DFT results

Formula & Space group & System & Functional & Hole effective mass (harmonic mean over directions) [mₑ] & E$_{strained}$ − E$_{unstrained}$ [meV atom⁻¹] & Axial stress under uniaxial loading (tensile positive) [GPa] \\
\hline
Ag$_2$MgHgAs$_2$S$_6$ & P1 & uniaxial strain ε = -1.5% along [100] & PBEsol & 0.867 & 0.863 & -0.852 \\